half-Heusler sodium zinc antimonide by LDA → shear modulus (Hill average) 30.17 GPa, Young's modulus (Hill average) 74.83 GPa, elastic constant C11 88.78 GPa, elastic constant C12 27.55 GPa, elastic constant C44 29.88 GPa, Poisson's ratio (Hill average) 0.240
BaLa3Zn2 (No. 99) by HSE06 → shear modulus (Hill average) 19.00 GPa, Young's modulus (Hill average) 46.61 GPa, elastic constant C11 57.14 GPa, elastic constant C12 21.33 GPa, elastic constant C13 15.25 GPa, elastic constant C33 41.98 GPa
Pd2Au2Zn (No. 139) by PET-OMat-S (machine-learned potential) → shear modulus (Hill average) 35.87 GPa, Young's modulus (Hill average) 99.22 GPa, elastic constant C11 175.0 GPa, elastic constant C12 112.2 GPa, elastic constant C13 133.2 GPa, elastic constant C33 166.1 GPa
K2AgRhH6 (No. 164) by PET-OMAD-S (machine-learned potential) → shear modulus (Hill average) 13.07 GPa, Young's modulus (Hill average) 33.40 GPa, elastic constant C11 35.75 GPa, elastic constant C12 11.94 GPa, elastic constant C13 3.69 GPa, elastic constant C33 148.4 GPa